{"compound": "Y2MgRh4Si3", "space_group": "P-4m2, no. 115", "method": "r2SCAN", "nearest neighbours (Rh–Si) [Å]": 2.36, "nearest neighbours (Mg–Rh) [Å]": 2.51, "nearest neighbours (Y–Rh) [Å]": 3.09}
{"compound": "LiMn2SnO6", "space_group": "P1, no. 1", "method": "r²SCAN+U", "nearest neighbours (Mn–O) [Å]": 1.85, "nearest neighbours (Sn–O) [Å]": 2.00, "nearest neighbours (Li–O) [Å]": 2.02}